Calculated properties

compound	system	theory	remark	shortest Zr-O bond distance [Å]	longest Zr–O bond [Å]	Zr–Cl bond length to the adsorbate [Å]
hydroxylated (-111) surface of monoclinic ZrO$_{2}$ with 4.5 bridging OH groups per nm²	surface Zr atom (bonded to 6 O, and to Cl of the adsorbate; 1.2 Å below the adsorbate-free surface's top heavy atom) beside the adsorbed product of the step O-H* + TaCl5 → O-TaCl4* + HCl, at a coverage of 0.75/nm²	r2SCAN+rVV10	the product may have lower forms	2.03	2.45	2.75